BAs (F-43m) with Se on 6.25% of the As sites (2.3×10²¹ cm⁻³) (periodic array of neutral dopants, at the undoped r2SCAN lattice, no spin-orbit coupling) was studied in LAK on r2SCAN geometries (remark: the same calculation in HSE06 missed its lab check), where its calculated band-gap change ΔE_g for jellium electron doping of the pure host to the same carrier concentration equals -0.019 eV, its optical effective mass m*_opt of the dopant-free host with as many extra electrons and a uniform neutralizing background equals 0.419 m_0 and its bare plasma frequency ω_p of the dopant-free host with equally many electrons in jellium equals 2.74 eV. A C atom (bonded to 3 H and Al) of intact adsorbed AlMeCl2 on Si(100)-(2×1) slab with one OH at the same end of every dimer in a row and one H at the opposite end (surface coverage 0.85 nm⁻²) was studied in r2SCAN ΔSCF on r2SCAN+rVV10 geometries (remark: not checked against measurements; the surface is metastable, as it has a lower form), where its core-level C 1s binding-energy shift (relative to C bonded to 3 H and Al in gaseous AlMeCl2) equals -2.14 eV, its initial-state part of the C 1s shift (relative to C bonded to 3 H and Al in gaseous AlMeCl2) equals -1.10 eV and its final-state (screening) part of the C 1s shift (relative to C bonded to 3 H and Al in gaseous AlMeCl2) equals -1.04 eV. antipolar orthorhombic (Pbca) ZrO2 with Zn on 3.12% of the cation sites and compensating vacancies on 1.56% of the O sites (clamped to the polar phase's (001) plane at 0% biaxial strain, in its own lowest orientation, one quasi-random Zr31ZnO63 cell) was studied in GGA-PBEsol (remark: not checked against measurements), where its shortest pseudocubic lattice parameter equals 5.027 Å, its intermediate pseudocubic lattice parameter equals 5.049 Å and its max(a_pc, b_pc, c_pc) equals 5.251 Å. a monolayer of SnTe isostructural with SnS (at -2% strain along the armchair axis with the other axis held, in a form that is relaxed from a start with the two planes slid opposite ways, and the metals close together between the chalcogens, on the polar form's lattice) was studied in r2SCAN+rVV10 (remark: not checked against measurements), where its energy referenced to the polar state equals 183.98 meV per 4-atom cell. Within r2SCAN molecular dynamics, one impact of a neutral 25 eV F atom on bare monoclinic HfO2(-111) (incident along the normal, aimed at a point 0.1 Å from the highest Hf atom, on a line that passes 1.69 Å from O at the top and 0.10 Å from Hf 0.9 Å below the top, slab at 0 K, depths below the host's highest atom, negative above it) (remark: the pseudopotentials make the closest collision's repulsion too high; the total energy wasn't well conserved; one trajectory, not a mean) is found to have a projectile kinetic energy at 0.6 fs of 25.18 eV, a projectile kinetic energy at 4.5 fs of 25.36 eV, a projectile kinetic energy at 8.4 fs of 25.87 eV, a projectile kinetic energy at 12.3 fs of 26.61 eV, a projectile kinetic energy at 16.2 fs of 18.19 eV and a projectile kinetic energy at 19.2 fs of 0.09 eV. Within rev-vdW-DF2, Ni(tmeda)(C2H5)Cl adsorbed on Ni(111) (tmeda: tetramethylethylenediamine) (remark: some starts fell apart, so it may be short-lived) is found to have a net adsorbate charge (Bader partitioning of the electron density) of -0.22 e, a work function change upon adsorption at one adsorbate per 1.32 nm² of -1.62 eV and a highest unscaled harmonic adsorbate frequency ω_max of 3039 cm-1. A C atom (in C3MnO3; bonded to O and Mn; one of 3 alike) of the adsorbed product of the step O-H* + Mn(MeCp)(CO)3 → O-Mn(CO)3* + MeCpH on α-cristobalite SiO2(101) with 4.9 single silanols per nm² (coverage 0.61 per nm²) was studied in r2SCAN on r2SCAN+rVV10 geometries (remark: the product may have lower forms), where its C Bader charge (ground state) equals 0.93 e and its initial-state ΔBE(C 1s) range across like atoms (max − min) equals 0.12 eV. Within TASK on r2SCAN geometries, tantalum-doped α-Ga2O3, R-3c, with Ta substituting for 1.56% of the Ga atoms (6.5×10²⁰ /cm³) (neutral dopant array, unrelaxed cell (undoped r2SCAN lattice), site symmetry 1, SOC off) (remark: not checked against measurements; another form is close in energy, and other methods may prefer it; dopant states pin the Fermi level, so the carrier count is an estimate) is found to have a calculated mean energy of the majority-spin Ta d level in the gap relative to the VBM of 4.31 eV, a calculated onset of the majority-spin Ta d-derived gap states above the VBM of 4.31 eV, a calculated maximum energy of the majority-spin Ta d-derived gap states above the VBM of 4.31 eV, a majority-spin in-gap Ta d level occupation of 100 % and a localisation on the Ta atom of the majority-spin in-gap Ta d band of 78 %. Ru_Co at the Si-terminated CoSi2(111)/Ta-terminated WC-type TaN(0001) coincidence interface (1 solute per 0.86 nm², 7:12 surface unit cell match, twist angle 10.9°, TaN strain -2.2% and -2.2%) was studied in RPBE (remark: the same calculation in r2SCAN missed its lab check; an idealized interface, with no sites tried inside the TaN; the conductor would break within itself first), where its ΔW_sep per solute atom (Rice-Wang), solute on the CoSi2 fracture surface, negative for embrittlement equals 0.54 eV. A substrate-free layer, 1.8 nm thick, parallel to the (100) plane of hafnium mononitride [Fm-3m, No. 225] (8 atomic layers thick, [001] transport direction, T = 300 K) was studied in PBEsol on rescaled r2SCAN geometries (remark: not checked against measurements), where its ballistic conductance per unit width for a Fermi level shift of -0.2 eV equals 21.3 G₀/nm, its ballistic conductance per unit width for a Fermi level shift of -0.1 eV equals 21.1 G₀/nm, its ballistic conductance per unit width for a Fermi level shift of +0.1 eV equals 21.4 G₀/nm and its ballistic conductance per unit width for a Fermi level shift of +0.2 eV equals 21.7 G₀/nm. a Ga vacancy with added 2 H near the interface of Al2O3 on As-terminated In0.5Ga0.5As(001) (5.4 Å into the In0.5Ga0.5As from interface 1, the upper As-terminated (001) face of In0.5Ga0.5As against Al2O3) was studied in r²SCAN (remark: one site in one model; the defect moves or rebonds away from this site; not checked against measurements), where its binding energy (positive if bound) relative to 2 separate atoms of interstitial H 9.1 Å into the In0.5Ga0.5As (Fermi level at the VBM of In0.5Ga0.5As) equals 1.99 eV, its binding energy (positive if bound) relative to 2 separate atoms of interstitial H 9.1 Å into the In0.5Ga0.5As (Fermi level at mid-gap of In0.5Ga0.5As) equals 2.38 eV and its binding energy (positive if bound) relative to 2 separate atoms of interstitial H 9.1 Å into the In0.5Ga0.5As (Fermi level at the CBM of In0.5Ga0.5As) equals 2.76 eV. The N_{O}-Zn_{Ga} associate in beta-gallia [C2/m, No. 12] (charge +3, spin 1/2, on the Ga site with 4 O at a mean 1.84 Å and the O site with 3 Ga at a mean 1.91 Å, about Cs symmetry, nucleus: Ga with 6 O at 1.86 to 2.25 Å, 2.62 Å from the atom with the most spin) was studied in HSE (remark: the isotropic part lacks core polarization), where its ⁶⁹Ga A-tensor eigenvalue of least magnitude equals 39.8 MHz, its middle principal value of A(⁶⁹Ga) by magnitude equals 40.4 MHz and its largest-magnitude principal value of the ⁶⁹Ga hyperfine tensor equals 48.7 MHz. Within rev-vdW-DF2, a 3-layer stack of α-In2Se3-type In2S3 (fourfold side down) in AbBcA BcCaB CaAbC stacking (site order: bottom to top, uppercase = anion) (remark: not checked against measurements; rough, as the gap is nearly or fully closed) is found to have a ⟨φ⟩_2 − ⟨φ⟩_1 (layer averages of the electrostatic potential at the atoms, numbered from the lowest layer) of -746.9 mV and a ⟨φ⟩_3 − ⟨φ⟩_2 (layer averages of the electrostatic potential at the atoms, numbered from the lowest layer) of -722.1 mV. Within r2SCAN+rVV10, a shorted Hf0.5Zr0.5O2 FeCAP (Pca21 phase, (001) orientation) with RuAl(110) on both sides (8 cation planes thick, ordered alloy, CsCl-type RuAl strained to fit the film, abrupt single-domain model, polarization counted from cubic fluorite, with 1/2 N added for each outermost cation at its top interface, polarized away from the top interface, planes counted from the interface that the polarization points away from) (remark: not checked against measurements) is found to have a PDOS of cation plane 7 at the Fermi level of 0.0045 per eV per cation and a PDOS of cation plane 8 at the Fermi level of 0.092 per eV per cation. Within r2SCAN+rVV10, adsorbed NF3 on fluorinated bixbyite-phase In2O3(111) with a bridging F density of 3.4 nm⁻² (non-dissociative adsorption, θ = 0.56 nm⁻²) (remark: at best metastable, as a reacted form is lower in r2SCAN+rVV10) is found to have a shortest bond from adsorbate N to surface In of 2.73 Å and a largest change in F–N bond distance upon adsorption of -0.028 Å. Within r2SCAN on HSE06 geometries, the C_{Al}-Zn_{Al} associate in alpha-aluminium oxide [R-3c, No. 167] (charge +3, spin 3/2, about C3 symmetry, nucleus: Al with 6 O at 1.84 to 2.00 Å, 1.86 Å from the atom with the most spin, mean of 3 alike) (remark: a state with opposed spins is lower; the ground state is unsure) is found to have a ²⁷Al C_Q of 2.28 MHz and a Voronoi spin population of the atom of -0.006 electrons. Within r2SCAN ΔSCF on r2SCAN+rVV10 geometries, a Cl atom (in Cl3Si; bonded to Si) of reacted SiCl4 (split into Cl3Si (on O and Ti) and Cl (on Ti)) on clean anatase TiO2(101) (surface coverage 0.86 nm⁻²) (remark: not checked against measurements; other products may be lower) is found to have a Cl 2p3/2 binding energy shift relative to Cl bonded to Si in gas-phase SiCl4 of -1.21 eV, a Cl 2p3/2 binding-energy shift excluding final-state relaxation, relative to Cl bound to Si in gaseous SiCl4 of -0.05 eV and an electronic relaxation part of the chlorine 2p3/2 XPS shift, referenced to Cl attached to Si in SiCl4 vapour of -1.16 eV. An O atom (bonded to 2 Ga and 1 Zn at 1.82 to 1.94 Å) (the lower in coupling of 2 such) in amorphous Ga-Zn oxide (Ga:Zn = 1:1) (defect-free, quenched sample 7) was studied in LAK on r2SCAN geometries (remark: such values missed their lab check; a learned potential made the glass), where its electric quadrupole coupling constant C_Q of the O-17 nucleus equals 3.76 MHz. Within ωB97X-D3(BJ), the gas-phase ligand exchange YCp3 + Al(CH3)3 → Y(CH3)Cp2 + Al(CH3)2Cp is found to have a Δ_rS(298 K, 1 bar) of 55.2 J/(mol K) and a reaction zero-point energy change ΔE_ZPE of -5.9 kJ/mol. The O_{N}-V_{B} associate in h-boron nitride [P6_3/mmc, No. 194] (charge state -2, C2 symmetry, experimental lattice parameters) was studied in GGA-PBEsol, where its average distance between the defect O atom and 2 neighboring B atoms equals 1.379 Å. thermal ALD of TiSi2 on Si/Ti-terminated C54-TiSi2(131) (axes a < b < c) from Ti(N(CH3)2)3Cp, then Si2Cl6, then H2 (doses: 10 Pa for 2 s then 100 Pa for 10 s then 100 Pa for 10 s, with 5 s purges) was studied in a mean-field microkinetic model on RPBE//rev-vdW-DF2 (worse than guessing on published processes) (remark: this model missed its lab check; the precursor already loosens a ligand as it lands; the model has no sink for the precursor's carbon, so any that stays limits growth; saturation is unsure, as dense layers rebuild the surface; no growth of TiSi2; that may be false, as this functional puts deposition too far uphill), where its net number of Si atoms deposited per unit area per cycle at 400 °C equals 0.00 atoms/nm² and its net number of Ti atoms deposited per unit area per cycle at 400 °C equals 0.00 atoms/nm². The F_{O}-Y_{La} associate in hexagonal lanthanum(III) oxide [P-3m1, No. 164] (charge +1, on the O site with 6 La at 2.73 Å, atom: Y with 6 O at 2.20 to 2.58 Å and 1 F at 2.86 Å, part of the defect) was studied in HSE06 ΔSCF on r2SCAN geometries (remark: such values missed their lab check, which had only other elements), where its Y 3d XPS chemical shift vs. Y on the La site (q = 0) equals 0.11 eV. An In atom (bonded to 6 O; 3.39 Å from the defect) at an O vacancy (charge 0; the missing O was bonded to 1 In and 2 Ga; nearest metals In at 1.5 Å, Ga at 1.6 Å, Ga at 2.4 Å, Zn at 2.7 Å and In at 3.4 Å) in amorphous multicomponent oxide with In, Ga and Zn cations in a mole ratio of 3:1:1 was studied in LAK on r2SCAN geometries (remark: such values missed their lab check, which had only other elements; a learned potential made the glass), where its ¹¹⁵In NMR quadrupolar coupling parameter C_Q equals 159 MHz. An O atom (neighbours Zn at 2.00 Å (which has 3 O), Zn at 2.02 Å (4 O), In at 2.11 Å (4 O), In at 2.31 Å (6 O); 2.66 Å from the defect) at an O vacancy (charge 0; the missing O was bonded to 2 In and 2 Zn; nearest metals In at 1.8 Å, Zn at 1.8 Å, Zn at 2.5 Å, In at 2.7 Å and Zn at 3.1 Å) in a-InZnO (In:Zn = 1:2) was studied in LAK with a full core hole on r2SCAN geometries (remark: such values missed their lab check; a learned potential made the glass), where its oxygen K-edge absorption threshold shift ΔE relative to the same atom in the absence of the defect equals -0.45 eV and its O K-edge XANES centroid shift (same atom, with defect minus without) equals -0.20 eV. Within r2SCAN+rVV10, a surface O atom (bonded to 3 W, and to Mo of the adsorbate; 0.1 Å above the adsorbate-free surface's top heavy atom) beside the adsorbed product of the step MoO2Cl2 → MoO2Cl* + Cl* on W(110) with one threefold-site O atom per two top-layer W atoms (2×1 periodicity) (surface coverage 0.88 nm⁻²) (remark: the product may have lower forms) is found to have a shortest O-W bond distance of 2.08 Å, a d_max(O–W) of 2.15 Å and a r(O_surf–Mo_ads) of 2.20 Å. Within rev-vdW-DF2//r2SCAN+rVV10, the reaction SiH4(g) → SiH3* + H* (dissociative adsorption; SiH3 goes to the Sb atom and H to the In atom) at two bonded surface atoms (bare In and bare Sb) on clean InSb(110) surface (slab model with a 1.80 nm² lateral cell) (remark: not checked against measurements) is found to have an adsorption energy before reaction (negative if bound) of -0.25 eV, a reaction energy relative to the separated reactants of 0.75 eV and a ΔE_rxn from the separated reactants to the product, at the most favourable site found of -0.07 eV. The band of the bend of OH bonded to Ga (the higher in wavenumber of 2 such; one mode per cell) at the reacting site after the step O-ZrCl3* + H2O → O-ZrCl2(OH)* + HCl (earlier: ZrCl4 binds at O-H and loses Cl as HCl) on amorphous InGaZnO4 with 6.9 OH per nm² (1.2 nm² cell) was studied in GGA-PBEsol (remark: not checked against measurements; one small patch, and a learned potential made the glass; other bonds also changed, which the equation doesn't show; the product may have lower forms), where its IR intensity per cell from the dynamic dipole normal to the surface equals 9.5 km/mol. Within rev-vdW-DF2, the reaction ScCp2Cl* → Sc(cyclo[CCHCHCHCH])CpCl* + H* on Al/Sc-terminated Al3Sc(111) precovered with 6.9 Cl per nm² (slab area 2.03 × 10⁻¹⁴ cm² per cell) (remark: this method missed its lab check on clean surfaces' barriers; an adsorbed state may be short-lived) is found to have a forward barrier E_a,fwd, referenced to the adsorbed reactant of 1.13 eV. Within G0W0@ωB97X-D3(BJ)//ωB97X-D3(BJ), gaseous RuOF (name: fluorooxoruthenium) (remark: not checked against measurements; a ground state's spin is unsure) is found to have an E_B of occupied level 7 (numbered from the HOMO, degenerate levels grouped) of 15.2 eV, an E_B of occupied level 8 (numbered from the HOMO, degenerate levels grouped) of 15.5 eV, an E_B of occupied level 9 (numbered from the HOMO, degenerate levels grouped) of 16.4 eV, an E_B of occupied level 10 (numbered from the HOMO, degenerate levels grouped) of 16.8 eV, an E_B of occupied level 11 (numbered from the HOMO, degenerate levels grouped) of 29.5 eV and an E_B of occupied level 12 (numbered from the HOMO, degenerate levels grouped) of 35.4 eV. AlN in the NaCl (B1) structure containing 12.5% magnesium and 12.5% zirconium on the metal sites (σ = 0, single SQS configuration, Al36Mg6Zr6N48) was studied in r2SCAN+rVV10 (remark: this method missed its lab check), where its energy relative to the wurtzite-type (B4) structure equals 153.9 meV per formula unit. The recoil ejection of Al from the surface of (110) surface of aluminum, initially bare, with 8.9 oxygen atoms added per square nanometer (outward normal kick of 15.51 eV, Al site with 2 Al-Al and 4 Al-O bonds to the surface, 0.49 Å down from the uppermost atom, 0.90 nm² surface cell at 0 K, one trajectory) was studied in r2SCAN molecular dynamics, where its potential energy change at 5.2 fs equals 1.38 eV, its potential energy change at 10.76 fs equals 3.19 eV, its potential energy change at 15.73 fs equals 4.68 eV, its potential energy change at 22.37 fs equals 6.36 eV, its potential energy change at 29.88 fs equals 7.67 eV and its potential energy change at 36.9 fs equals 8.43 eV. Within harmonic transition-state theory on RPBE//rev-vdW-DF2, the reaction Al(C2H5)(EtCp)* → Al(C2H5)* + (EtCp)* on Al/Ru-terminated RuAl(110) (remark: an adsorbate's ring lies on the surface, and has nearly left its metal) is found to have a lg(k_fwd/s⁻¹) at 200 °C of 11.1, a lg(k_fwd/s⁻¹) at 300 °C of 11.5 and a lg(k_fwd/s⁻¹) at 400 °C of 11.8.